Computed values

crystal, case, functional, remark, ΔG°(25 °C) [kJ mol⁻¹]
"aqueous conversion of [Ru(C2H5O7P2)(OH)(H2O)3]⁻ (octahedral, doublet, ligand bound by 2 phosphoryl O, protonated at alcohol O and phosphoryl O) to [Ru(C2H6O7P2)(OH)2(H2O)2]⁻ (octahedral, doublet, ligand bound by 2 phosphoryl O, protonated at alcohol O and phosphoryl O ×2)", "balanced by liquid water; ligand, in any protonation state: 1-hydroxyethane-1,1-diphosphonate", ωB97M-V/SMD//B3LYP-D4 with 12 explicit outer waters and a learned potential's vibrations, not checked against measurements; unsure by about 10 kJ/mol, 6.0
"aqueous conversion of [Cu(HO2)(OH)(H2O)3] (square pyramidal, doublet, ligand bound by 1 O, protonated at O) to [Cu(O2)(H2O)] (linear, doublet, ligand bound by 1 O)", "balanced by liquid water; ligand, in any protonation state: peroxide", r²SCAN-D4/SMD//B3LYP-D4 with no outer waters, not checked against measurements, 31.5
"aqueous conversion of [Sc(H2PO4)(H2O)5]²⁺ (octahedral, singlet, ligand bound by 1 phosphoryl O, protonated at phosphoryl O ×2) to [Sc(H2PO4)(H2O)7]²⁺ (dodecahedral, singlet, ligand bound by 1 phosphoryl O, protonated at phosphoryl O ×2)", "balanced by liquid water; ligand, in any protonation state: phosphate", ωB97M-V/SMD//B3LYP-D4 with 12 explicit outer waters and a learned potential's vibrations, not checked against measurements; unsure by about 10 kJ/mol, 26.0
"the aqueous conversion of [Zr(C3H2O4)(OH)2(H2O)3] (distorted pentagonal bipyramidal, singlet, ligand bound by 2 carboxyl O) to [Zr(C3H3O4)(OH)3(H2O)2] (octahedral, singlet, ligand bound by 1 carboxyl O, protonated at carboxyl O)", "balanced by liquid water; ligand, in any protonation state: malonate", PBE0-D3(BJ)/SMD//B3LYP-D4 with no outer waters, not checked against measurements, 4.3
"aqueous conversion of [Ga(C2H2O2S)(H2O)4]⁺ (octahedral, singlet, ligand bound by 1 carboxyl O and 1 thiol S) to [Ga(C2H2O2S)(H2O)3]⁺ (trigonal bipyramidal, singlet, ligand bound by 1 carboxyl O and 1 thiol S)", "balanced by liquid water; ligand, in any protonation state: thioglycolate", ωB97M-V/SMD//B3LYP-D4 with no outer waters, not checked against measurements, 6.6
"aqueous conversion of [Zr(C3H2O4)2(H2O)4] (square antiprismatic, singlet, ligand bound by 4 carboxyl O) to [Zr(C3H2O4)(C3H3O4)(OH)(H2O)3] (pentagonal bipyramidal, singlet, ligand bound by 3 carboxyl O, protonated at carboxyl O)", "balanced by liquid water; ligand, in any protonation state: malonate", PBE0-D3(BJ)/SMD//B3LYP-D4 with no outer waters, not checked against measurements, 4.7
"aqueous conversion of [RuO2F(OH)2]⁻ (trigonal bipyramidal, singlet) to [RuO2F(OH)2]⁻ (trigonal bipyramidal, triplet)", -, ωB97M-V/SMD//B3LYP-D4 with 12 explicit outer waters and a learned potential's vibrations, "not checked against measurements; unsure by about 10 kJ/mol; a closed shell was kept, though an open one is lower", 3.0
"aqueous conversion of [Fe(NH3)3(OH)(H2O)2]⁺ (octahedral, quintet) to [Fe(NH3)3(OH)(H2O)]⁺ (trigonal bipyramidal, quintet)", balanced by liquid water, ωB97M-V/SMD//B3LYP-D4 with 12 explicit outer waters and a learned potential's vibrations, not checked against measurements; unsure by about 10 kJ/mol, 9.0
"aqueous conversion of [Bi(C2O4)(H2O)6]⁺ (square antiprismatic, singlet, ligand bound by 2 carboxyl O) to [Bi(C2O4)(H2O)4]⁺ (octahedral, singlet, ligand bound by 2 carboxyl O)", "balanced by liquid water; ligand, in any protonation state: oxalate", LC-ωPBE-D3(BJ)/SMD//B3LYP-D4 with no outer waters, not checked against measurements, -10.2
"aqueous conversion of [WOCl2(OH)(H2O)2] (distorted octahedral, doublet) to [WOCl2(OH)(H2O)] (square pyramidal, doublet)", balanced by liquid water, LC-ωPBE-D3(BJ)/SMD//B3LYP-D4 with no outer waters, not checked against measurements, 18.5
"aqueous conversion of [Y(H2O)8]³⁺ (square antiprismatic, singlet) to [Y(H2O)9]³⁺ (tricapped trigonal prismatic, singlet)", balanced by liquid water, PBE0-D3(BJ)/SMD//B3LYP-D4 with no outer waters, not checked against measurements, 19.5
"aqueous conversion of [SiO2F2]²⁻ (tetrahedral, singlet) to [SiOF2(OH)2]²⁻ (trigonal bipyramidal, singlet)", balanced by liquid water, PBE0-D3(BJ)/SMD//B3LYP-D4 with no outer waters, not checked against measurements, 15.9
"the aqueous conversion of [Al(C6H4NO2)(H2O)4]²⁺ (octahedral, singlet, ligand bound by 1 carboxyl O and 1 ring N) to [Al(C6H5NO2)(OH)(H2O)4]²⁺ (octahedral, singlet, ligand bound by 1 carboxyl O, protonated at ring N)", "balanced by liquid water; ligand, in any protonation state: picolinate", ωB97M-V/SMD//B3LYP-D4 with 12 explicit outer waters and a learned potential's vibrations, not checked against measurements; unsure by about 10 kJ/mol, 22.0
"aqueous conversion of [Ga(HP2O7)(OH)(H2O)3]⁻ (octahedral, singlet, ligand bound by 2 phosphoryl O, protonated at phosphoryl O) to [Ga(H2P2O7)(OH)2(H2O)2]⁻ (octahedral, singlet, ligand bound by 2 phosphoryl O, protonated at phosphoryl O ×2)", "balanced by liquid water; ligand, in any protonation state: pyrophosphate", ωB97M-V/SMD//B3LYP-D4 with no outer waters, not checked against measurements, 2.4
"aqueous conversion of [In(SO3)(H2O)5]⁺ (pentagonal bipyramidal, singlet, ligand bound by 2 O) to [In(HSO3)(OH)(H2O)4]⁺ (octahedral, singlet, ligand bound by 1 O, protonated at O)", "balanced by liquid water; ligand, in any protonation state: sulfite", PBE0-D3(BJ)/SMD//B3LYP-D4 with no outer waters, not checked against measurements, 8.1
"aqueous conversion of [Ti(H3SiO4)(OH)3(H2O)2] (distorted octahedral, singlet, ligand bound by 1 O, protonated at O ×3) to [Ti(H3SiO4)(OH)3] (tetrahedral, singlet, ligand bound by 1 O, protonated at O ×3)", "balanced by liquid water; ligand, in any protonation state: silicate", ωB97M-V/SMD//B3LYP-D4 with no outer waters, not checked against measurements, -5.8